First-principles data

crystal & symmetry & system & theory & theoretical energy band gap [eV] & measured \\
\hline
In2AlGaP2Sb2 & Cm & -0.8% biaxial strain in the (010) plane & HSE06 hybrid DFT & 1.1 & - \\
Cu$_{3}$Sc$_{3}$SiSe$_{8}$ & P-4, tetragonal & - & HSE06 hybrid DFT & 2.3 & - \\
TlScF$_{6}$ (thallium scandium fluoride) & R-3, rhombohedral & uniaxial strain ∥ [0001]: +3.6%, transverse dimensions constant & HSE06 hybrid DFT & 6.1 & - \\
Cs$_{2}$KNaOI$_{2}$ & Immm, orthorhombic & - & HSE06 hybrid DFT & 2.8 & - \\
LaCN$_{2}$Br & P2$_{1}$/m, monoclinic & - & r2SCAN50 & 7.3 & - \\
Cs$_{3}$AgMoWO$_{8}$ & P3m1, trigonal & at the lattice parameters of Cs$_{3}$NaMoWO$_{8}$ & r2SCAN meta-GGA & 4.1 & - \\
Au$_{2}$Te$_{2}$Se & C2/m, monoclinic & - & SCAN+rVV10 & 0.0 & - \\
Mo-Zn-Ga compound MoZn$_{2}$Ga & P4/mmm, tetragonal & - & HSE06 hybrid DFT & 0.0 & - \\
scheelite-type lutetium arsenate & - & - & RS-DDH+SOC & 6.7 & - \\
Li$_{2}$MgSnSe$_{4}$ (lithium magnesium tin selenide) & I-4, tetragonal & - & HSE06 hybrid DFT & 2.8 & Li2MgSnSe4 (orthorhombic): band gap = 2.62 eV \\
La$_{2}$Al$_{2}$TeSe$_{3}$ & Pm, monoclinic & at the lattice parameters of La$_{2}$Ga$_{2}$TeSe$_{3}$ & HSE06 hybrid DFT & 0.6 & - \\
Sr-Co-In compound SrCo$_{2}$In$_{2}$ & I4/mmm, tetragonal & - & HSE06 hybrid DFT & 0.0 & - \\
HfTaPdSi$_{2}$ (hafnium tantalum palladium silicide) & Cm, monoclinic & - & HSE06 hybrid DFT & 0.0 & - \\
magnesium orthovanadate & Cmce, orthorhombic & +0.5% biaxial strain parallel to (100) & r2SCAN+rVV10 & 3.7 & unstrained Mg3V2O8 (Cmce): optical gap = 3.85 eV (fundamental absorption boundary, optical absorption) \\
SnHgSeTe & Pmc2$_{1}$, orthorhombic & - & optB86b-vdW & 0.0 & - \\
LaNi$_{4}$Ge (lanthanum nickel germanide) & Cmmm, orthorhombic & - & HSE12s+SOC & 0.0 & - \\